We ran rev-vdW-DF2 on ScAlBN3 [#156] and found that its mass density is 3.607 g/cc, its ⟨d_NN⟩ is 1.805 Å, its a-axis length is 2.963 Å, its cell parameter along the c axis is 15.11 Å and its mean bond length between the Sc site and its 3 nearest neighbours is 2.004 Å.

When rhombohedral lanthanum gallate [#167] is calculated with DFT (PBEsol), the mass density is 7.282 g/cc, the ⟨d_NN⟩ is 2.060 Å, the a-axis length is 5.526 Å, the cell parameter along the c axis is 13.28 Å and the minimum Ga–neighbor distance d_min is 1.975 Å. When LaGaO3 (R-3c) is measured, a = 5.543, c = 13.437 Å (trigonal). When LaGaO3 (perovskite, Pnma) is measured, the density is 7.208 g/cm³ (from unit-cell volume).